First-principles data

1. La2ThPN5 (I4/mcm): r2SCAN+SOC valence spin splitting 0.00 meV, valence spin splitting coefficient α 0.00 eV Å, conduction spin splitting 0.00 meV, conduction spin splitting coefficient α 0.00 eV Å
2. CaMg₅Pd₂ (Immm, #71): r2SCAN meta-GGA mean Bader basin volume (Ca) 16.5 Å³, mean Bader basin volume (Mg) 11.2 Å³, mean Bader basin volume (Pd) 51.4 Å³